VInRbBr6 [#163]; r2SCAN+U+rVV10; electron density-of-states effective mass: 0.93 mₑ; effective conduction band density of states (300 K): 2.3e+19 cm⁻³; energy separation to the next conduction band of the same spin: 0.05 eV; hole eff. mass: 18 mₑ; hole DOS effective mass: 14 mₑ; effective density of states in the valence band at 300 K: 1.3e+21 cm⁻³
NbIBr3 [#71]; r2SCAN+rVV10; electron density-of-states effective mass: 3.2 mₑ; effective conduction band density of states (300 K): 1.5e+20 cm⁻³; energy separation to the next conduction band: 0.28 eV; hole eff. mass: 5.1 mₑ; hole DOS effective mass: 13 mₑ; effective density of states in the valence band at 300 K: 1.1e+21 cm⁻³
cubic Na3PSe4 [I-43m]; r2SCAN meta-GGA; electron density-of-states effective mass: 0.54 mₑ; effective conduction band density of states (300 K): 1e+19 cm⁻³; energy separation to the next conduction band: 2.22 eV; hole eff. mass: 1.1 mₑ; hole DOS effective mass: 2.2 mₑ; effective density of states in the valence band at 300 K: 8.3e+19 cm⁻³
SrSnSe2 [R-3m]; r2SCAN+rVV10; electron density-of-states effective mass: 0.28 mₑ; effective conduction band density of states (300 K): 3.8e+18 cm⁻³; energy separation to the next conduction band: 1.09 eV; hole eff. mass: 0.39 mₑ; hole DOS effective mass: 0.36 mₑ; effective density of states in the valence band at 300 K: 5.4e+18 cm⁻³
CaInBr3 [Cmcm]; r2SCAN+rVV10; electron density-of-states effective mass: 0.50 mₑ; effective conduction band density of states (300 K): 9e+18 cm⁻³; energy separation to the next conduction band: 0.74 eV; hole eff. mass: 1.6 mₑ; hole DOS effective mass: 1.6 mₑ; effective density of states in the valence band at 300 K: 5e+19 cm⁻³
hexagonal europium(III) oxide; r2SCAN meta-GGA; electron density-of-states effective mass: 11 mₑ; effective conduction band density of states (300 K): 8.9e+20 cm⁻³; energy separation to the next conduction band of the same spin: 0.29 eV; energy offset to the CBM of the other spin channel: 3.65 eV; hole eff. mass: 2.8 mₑ; hole DOS effective mass: 4.6 mₑ
Ag2DyTbO4 [#164]; r2SCAN meta-GGA; electron density-of-states effective mass: 0.64 mₑ; effective conduction band density of states (300 K): 1.3e+19 cm⁻³; energy separation to the next conduction band: 1.08 eV; hole eff. mass: 2.4 mₑ; hole DOS effective mass: 12 mₑ; effective density of states in the valence band at 300 K: 1.1e+21 cm⁻³
Cr2Ti3VP6O24 [#1]; r2SCAN+U; electron density-of-states effective mass: 13 mₑ; effective conduction band density of states (300 K): 1.2e+21 cm⁻³; energy separation to the next conduction band of the same spin: 0.01 eV; energy offset to the CBM of the other spin channel: 0.13 eV; hole DOS effective mass: 14 mₑ; effective density of states in the valence band at 300 K: 1.4e+21 cm⁻³
ZnAl2Se4 [I-4]; r2SCAN meta-GGA; electron density-of-states effective mass: 0.23 mₑ; effective conduction band density of states (300 K): 2.7e+18 cm⁻³; energy separation to the next conduction band: 0.36 eV; hole eff. mass: 1.2 mₑ; hole DOS effective mass: 5.4 mₑ; effective density of states in the valence band at 300 K: 3.2e+20 cm⁻³
Sr2BaCs3Cl9 [#164]; r2SCAN+rVV10; electron density-of-states effective mass: 0.46 mₑ; effective conduction band density of states (300 K): 7.9e+18 cm⁻³; energy separation to the next conduction band: 0.72 eV; hole eff. mass: 3.4 mₑ; hole DOS effective mass: 9.1 mₑ; effective density of states in the valence band at 300 K: 6.9e+20 cm⁻³
CsCuH2 [R-3m]; r2SCAN meta-GGA; electron density-of-states effective mass: 0.91 mₑ; effective conduction band density of states (300 K): 2.2e+19 cm⁻³; energy separation to the next conduction band: 0.66 eV; hole eff. mass: 5.1 mₑ; hole DOS effective mass: 8.6 mₑ; effective density of states in the valence band at 300 K: 6.4e+20 cm⁻³
Np2RbF7 [#65]; r2SCAN meta-GGA; electron density-of-states effective mass: 0.64 mₑ; effective conduction band density of states (300 K): 1.3e+19 cm⁻³; energy separation to the next conduction band of the same spin: 0.37 eV; hole DOS effective mass: 40 mₑ; effective density of states in the valence band at 300 K: 6.3e+21 cm⁻³; separation of the two highest valence bands in the VBM spin channel: 0.01 eV
Hf2ON2 [#12]; r2SCAN meta-GGA; electron density-of-states effective mass: 2.4 mₑ; effective conduction band density of states (300 K): 9.1e+19 cm⁻³; energy separation to the next conduction band: 0.60 eV; hole eff. mass: 1.1 mₑ; hole DOS effective mass: 1.8 mₑ; effective density of states in the valence band at 300 K: 5.9e+19 cm⁻³
PdFe2Na3O6 [#12]; r2SCAN+U; electron density-of-states effective mass: 22 mₑ; effective conduction band density of states (300 K): 2.7e+21 cm⁻³; energy separation to the next conduction band of the same spin: 0.00 eV; hole eff. mass: 24 mₑ; hole DOS effective mass: 25 mₑ; effective density of states in the valence band at 300 K: 3.2e+21 cm⁻³
CeTl3Cl7 [#8]; r2SCAN+rVV10; electron density-of-states effective mass: 33 mₑ; effective conduction band density of states (300 K): 4.8e+21 cm⁻³; energy separation to the next conduction band: 0.02 eV; hole eff. mass: 2.0 mₑ; hole DOS effective mass: 3.7 mₑ; effective density of states in the valence band at 300 K: 1.8e+20 cm⁻³
SrK6Cl8 [#225]; r2SCAN+rVV10; electron density-of-states effective mass: 0.46 mₑ; effective conduction band density of states (300 K): 7.9e+18 cm⁻³; energy separation to the next conduction band: 0.89 eV; hole eff. mass: 6.8 mₑ; hole DOS effective mass: 10 mₑ; effective density of states in the valence band at 300 K: 8.4e+20 cm⁻³